First-principles data

NiIn5 (space group I4/mcm, no. 140) by r²SCAN => DOS within ~0.4 eV of EF 0.325 states/eV per atom